NaIrF6 (R-3, rhombohedral) | PBEsol (remark: doubtful: it relaxed to a cell whose proportions differ from the given one's by over 8%) | frequency of the lowest Γ-point optical mode (negative values denote imaginary frequencies) 50.41 cm^-1